DFT results

HfPd5Zn (P4/mmm), on the lattice of NbPd5Zn | r2SCAN meta-GGA | calculated E_gap 0.00 eV
CdGa2Se2Te2 (C2) | HSE06 hybrid DFT | calculated E_gap 1.90 eV
Ga2AlB2Sb5 (R3m) | DFT-LDA | calculated E_gap 0.00 eV
ordered Ga0.4Al0.6As (Cm), at 2 GPa | mBEEF | calculated E_gap 1.92 eV